ZrLuSbO₆ in P312 by DFT-PBEsol → calculated smallest direct gap 3.036 eV
C4H6N4O3S2 in P-1, at 1 GPa by N12 → calculated smallest direct gap 3.437 eV
double perovskite strontium aluminum tantalate in Fm-3m, uniaxial strain ε = +1% along [110] by DFT-HSE06 → calculated smallest direct gap 4.749 eV, optical transition energy (median) 10.59 eV
carbon tetraiodide in Cmc2₁ by PBE0 → calculated smallest direct gap 3.298 eV
BiSrPO₆ in P312 by DFT-HSE06 → calculated smallest direct gap 3.301 eV, directionally averaged hole effective mass (harmonic mean) 5.113 m_0
K2NiH4 in I4/mmm by DD-PBE0 → calculated smallest direct gap 4.719 eV
C₂H₈MgN₂O₄S₂ in P2₁/c, under 8 GPa by r²SCAN50 → calculated smallest direct gap 7.809 eV
Cu₃Ga₃SeS₅ in P31m by HISS → calculated smallest direct gap 2.021 eV
C18H4F4N4S4 in P-1, at 4.5 GPa by r²SCAN+rVV10 → calculated smallest direct gap 1.337 eV
ordered Ga₀.₂Al₀.₈As in I-4m2, uniaxial strain ε = +2% along [110] by B3PW91 → calculated smallest direct gap 2.428 eV
InLaS₂ in R-3m, +3% biaxial (0001) strain at constant perpendicular cell length by evGW0@r²SCAN → calculated smallest direct gap 2.938 eV
ordered MoTe₁.₂₅S₀.₇₅ in Cm, +4.5% shear deformation between [001] and [010] by TM → calculated smallest direct gap 1.017 eV